Calculated properties

O-enriched TiN(001)/monoclinic HfO2(010)/TiN(001) heterostructure (O excess of 7.5 nm⁻²), interstitial H (2.1 Å into the monoclinic HfO2(010) from the electrode's outer plane; nearest its centre are H at 0.0 Å, O at 1.0 Å and O at 1.7 Å) in a stack by PBEsol on r2SCAN geometries (remark: atoms' shifts narrowly missed their lab check; one small model of the interface) → defect-induced initial-state ΔE_B(Hf 4f) for one atom at a distance of 2.8 Å from the defect center 0.06 eV, defect-induced initial-state ΔE_B(O 1s) for one atom at a distance of 2.9 Å from the defect center -0.01 eV, change in Ti 2p binding energy on introducing the defect (initial-state model, single atom, lower in value of 2 kinds of site 3.0 Å from the defect centre) 0.03 eV, defect-induced Ti 2p core-level binding energy shift (initial-state approximation, single atom at 3.0 Å from the defect centre, higher-valued of 2 groups there) 0.11 eV, defect-induced initial-state ΔE_B(O 1s) for one atom at a distance of 3.1 Å from the defect center 0.01 eV, defect-induced ΔE_B(Hf 4f) (initial state, averaged over 2 atoms 3.1 Å from the defect center, lower of 2 distinct values there) 0.07 eV